bcc-Mo Σ5 (001) twist grain boundary containing B, 1.01 solute atoms/nm² | DFT-r2SCAN (remark: this method missed its lab check) | segregation energy at the most stable site, relative to the most stable site in bulk Mo (negative = bound): -3.45 eV